Calculated properties

a Si dangling bond (backed by three O) with Sb in place of the Si near the interface of SiO2 on the polar faces of 4H-SiC, 4.6 Å into the amorphous SiO2 from interface 1, the Si face, (0001), of 4H-SiC against SiO2
functional: HISS
remark: one site in one model; shallow levels aren't counted
stable charge across the gap of 4H-SiC: 0.00 e